Formula, Space group, Method, Average bond length from Hf to its 2 closest atoms [angstrom]
Fe1 Hf1 Sb2 Sc5, Amm2, GGA-PBEsol, 2.857